With rev-vdW-DF2, we obtain for the dissociation of adsorbed CF₃ into adsorbed CF₂ and F on Ru(0001) a TS F···C distance (bond cleavage) of 1.83 Å, an absolute value of the transition-state imaginary frequency, frozen slab of 281 1/cm, a net Bader charge of the adsorbate at the transition state of -0.59 e and a zero-point energy correction to the forward activation energy of -0.03 eV. Calculations on the reaction CF4* → CF3* + F* on Ir(111) with rev-vdW-DF2 yield a TS F···C distance (bond cleavage) of 2.35 Å, an absolute value of the transition-state imaginary frequency, frozen slab of 97 1/cm, a net Bader charge of the adsorbate at the transition state of -0.46 e and a zero-point energy correction to the forward activation energy of -0.09 eV.